{"compound": "Cr₃Si", "space_group": "Fm3̄m", "method": "DFT (PBEsol)", "elastic Debye temperature [K]": 551.8, "experiment": "Cr3Si (Pm-3n): Debye temperature = 439 K (film, from parallel-resistor fit to resistivity curve, Bloch-Grüneisen resistivity fit)"}
{"compound": "CuTaO3", "space_group": "R-3c", "method": "MACE-MPA-0 (machine-learned potential)", "elastic Debye temperature [K]": 431.6}
{"compound": "Ga₂InP₃", "space_group": "Imm2", "method": "PET-OMat-S (machine-learned potential)", "elastic Debye temperature [K]": 360.9}
{"compound": "SiGe", "space_group": "Imm2", "method": "DFT (PBE)", "elastic Debye temperature [K]": 394.4}
{"compound": "Ni", "space_group": "Fm-3m", "method": "revPBE", "elastic Debye temperature [K]": 471.4, "experiment": "Debye temperature = 456 K (bulk)"}
{"compound": "As₃Ga₂In₂N", "space_group": "Pm", "method": "PET-OMat-S (machine-learned potential)", "elastic Debye temperature [K]": 279.1}
{"compound": "AlNO₄", "space_group": "P3₂21", "method": "MACE-MPA-0 (machine-learned potential)", "elastic Debye temperature [K]": 599.9}
{"compound": "wurtzite AsGa", "method": "DFT (PBEsol)", "elastic Debye temperature [K]": 327.7, "experiment": "AsGa (cubic, F-43m): Debye temperature = 345 K (300 K)"}
{"compound": "NbO₄Os", "space_group": "Cmmm", "method": "DFT (PBE)", "elastic Debye temperature [K]": 509.1}
{"compound": "Al₄NP₃", "space_group": "Amm2", "method": "DFT-LDA", "remark": "doubtful", "elastic Debye temperature [K]": 576.5}
{"compound": "PtSi", "space_group": "Pm3̄m", "method": "PET-OMAD-S (machine-learned potential)", "elastic Debye temperature [K]": 154.5}
{"compound": "Ga3P2Sb", "space_group": "I-4m2", "method": "RPBE", "elastic Debye temperature [K]": 336.9}